Calculated properties

## an O vacancy with 2 N in place of 2 O beside it near the interface of amorphous Al2O3 on amorphous InGaZnO4, 2.4 Å into the amorphous InGaZnO4 from interface 1
DFT-HSE06 results
remark: one site in one model; the defect moves or rebonds away from this site; this method missed its lab check
isotropic N-14 hyperfine coupling of the atom with the most spin (charge state +1): 32.8 MHz

## O vacancy with added N near the amorphous SiO2/amorphous InGaZnO4 interface, 0.7 angstroms inside the InGaZnO4 (amorphous) from interface 2
DFT-HSE06 results
remark: one site in one model; this method missed its lab check
isotropic N-14 hyperfine coupling of the atom with the most spin (charge state 0): 28.9 MHz